Cs₂Pb₂PaS₆ in C2/m, No. 12 by r2SCAN+rVV10 -> plasma frequency 1.73 eV, rms Fermi velocity 2.70 ×10⁵ m/s, resistivity times mean free path 46.5 ×10⁻¹⁶ Ω m², lowest plasma frequency 0.24 eV, highest plasma frequency 2.28 eV, resistivity times mean free path along best axis 27.8 ×10⁻¹⁶ Ω m²
Y₃Ni₂Cu₄ in C2/m, No. 12 by r2SCAN -> plasma frequency 4.26 eV, rms Fermi velocity 4.10 ×10⁵ m/s, resistivity times mean free path 12.3 ×10⁻¹⁶ Ω m², lowest plasma frequency 3.59 eV, highest plasma frequency 4.77 eV, resistivity times mean free path along best axis 10.4 ×10⁻¹⁶ Ω m²